ZnSnSe2 in R3m, No. 160 was studied in PBEsol+D3 (remark: without LO-TO splitting), where its highest zone-center phonon equals 252 cm-1.

Within GGA-PBEsol, ordered Ta0.5Nb0.5B in Amm2, No. 38 (remark: without LO-TO splitting) is found to have a highest zone-center phonon of 623 cm-1.